Computed values

| Compound | Symmetry | Method | Atomic volume [Å³/atom] |
|---|---|---|---|
| Sb4Ga3BN8 | Pm | PET-OMat-S (machine-learned potential) | 16 |
| HfMoO4F2 | Pmmm | PET-OMAD-S (machine-learned potential) | 15 |